DFT results

orthorhombic Zr6ON2 (space group Pnnm) / linear response in r2SCAN / electron-phonon coupling λ: 0.62
Pd5BH4 (space group R-3m) / linear response in r2SCAN / electron-phonon coupling λ: 0.50
hexagonal BaCaAg4 intermetallic (space group P6/mmm), spin-orbit: if heavy / linear response in r2SCAN / electron-phonon coupling λ: 0.22
cubic AgAuZn2 intermetallic (space group Fm-3m) / linear response in r2SCAN / electron-phonon coupling λ: 0.45
monoclinic copper ruthenium selenide (CuRuSe4) (space group P2_1/c), spin-orbit: if heavy / linear response in r2SCAN / electron-phonon coupling λ: 0.26
cubic strontium calcium bismuth telluride (SrCa3BiTe3) (space group Pm-3m) / linear response in r2SCAN / electron-phonon coupling λ: 0.35
monoclinic Hf6BC5 (space group C2/m) / linear response in r2SCAN / electron-phonon coupling λ: 0.22
hexagonal titanium nitride (TiN) (space group P6_3/mmc) / linear response in r2SCAN / electron-phonon coupling λ: 0.46
Pd6PH3 (space group P4mm) / linear response in PBEsol / electron-phonon coupling λ: 0.40
tetragonal zirconium palladium antimonide (Zr4Pd5Sb5) (space group I-4) / linear response in PBEsol / electron-phonon coupling λ: 0.24
hexagonal Ti4SiN3 (space group P6_3/mmc) / linear response in r2SCAN / electron-phonon coupling λ: 0.64
orthorhombic yttrium indium oxide (Y5In2O2) (space group Imma) / linear response in r2SCAN / electron-phonon coupling λ: 0.34
delta′-LiAl3, spin-orbit: if heavy / linear response in r2SCAN / electron-phonon coupling λ: 0.38
TiMo2C2 (space group R-3m), spin-orbit: if heavy / linear response in r2SCAN / electron-phonon coupling λ: 0.86
Nb2Mo2C3 (space group C2/m) / linear response in PBEsol / electron-phonon coupling λ: 0.64
rhombohedral Ga2Al3 intermetallic (space group R-3m), spin-orbit: if heavy / linear response in r2SCAN / electron-phonon coupling λ: 0.61
trigonal CuScTiBSe2 (space group P3m1), spin-orbit: if heavy / linear response in r2SCAN / electron-phonon coupling λ: 0.35
SrPd2Ge (space group R-3m) / linear response in r2SCAN / electron-phonon coupling λ: 0.54
tetragonal lithium copper aluminum silicide (Li2CuAlSi2) (space group P-4m2), spin-orbit: if heavy / linear response in r2SCAN / electron-phonon coupling λ: 0.35
Nd2Zn5Ge3 (space group P4mm) / linear response in r2SCAN / electron-phonon coupling λ: 0.64
ScC (space group C2/c) / linear response in PBEsol / electron-phonon coupling λ: 0.56
rhombohedral Mg7B10O2 (space group R-3m), spin-orbit: if heavy / linear response in r2SCAN / electron-phonon coupling λ: 0.63
cubic Nb4C3N (space group Pm-3m) / linear response in PBEsol / electron-phonon coupling λ: 1.27
CaY2Se3 (space group P-3m1) / linear response in r2SCAN / electron-phonon coupling λ: 0.49